Simulation summary

Calculations on hexagonal Sc4AuSnN2 (space group P-6m2) with DFT (r2SCAN) yield a reflectance at a wavelength of 450 nm of 38 %, a reflectance at a wavelength of 550 nm of 43 %, a reflectance at a wavelength of 633 nm of 55 % and a reflectance at a wavelength of 650 nm of 57 %.
With DFT (r2SCAN), we obtain for monoclinic Ca3Ag2Si4 (space group C2/m) a 400–700 nm absorption cross section per volume of a sphere in water in the small-particle limit of 14 μm²/μm³ and a 700–1350 nm absorption cross section per volume of a sphere in water in the small-particle limit of 7.6 μm²/μm³.
With DFT (r2SCAN), we obtain for rhombohedral Co2ZnC (space group R-3m) an interband part of Im ε(ω) at a photon energy of 0.5 eV of 15, an interband part of Im ε(ω) at a photon energy of 0.75 eV of 31, an interband part of Im ε(ω) at a photon energy of 1 eV of 34, an interband part of Im ε(ω) at a photon energy of 1.25 eV of 40, an interband part of Im ε(ω) at a photon energy of 1.5 eV of 20 and an interband part of Im ε(ω) at a photon energy of 2 eV of 14.
With r2SCAN+rVV10, we obtain for tetragonal Cs2KAuO2 (space group P42/mnm) an in-plane (ab) electron effective mass of 0.71 m_0 and an electron effective mass along [001] of 0.48 m_0.
Calculations on triclinic C30H28N2O4S4 (space group P-1) with r2SCAN+rVV10 yield an enthalpy of formation of -0.1 eV/atom.
With DFT (r2SCAN), we obtain for tetragonal Hf3RhZn2 (space group P4/mmm) a mean Hf Bader volume of 15.4 Å³, a mean Rh Bader volume of 21.9 Å³ and a mean Zn Bader volume of 18.5 Å³.
Calculations on EuSn2I6 (space group R-3m) with r2SCAN+rVV10 shifted to the HSE06 gap yield a calculated absorption onset relative to the band gap of 0.57 eV, a photon energy hν at the 10 per micron onset of direct absorption of 4.43 eV, an absorption coefficient at 589 nm from direct transitions of 0.00 per μm and an ideal PCE at 0.5 μm absorber thickness (direct transitions only) of 8.3 %.
Calculations on triclinic Ag2Se2O7 (space group P-1) with DFT (r2SCAN) yield an energy above the convex hull of 20 meV atom⁻¹, an atomization energy per atom of 3.31 eV/atom and a mass density of 5.13 g/cm^3.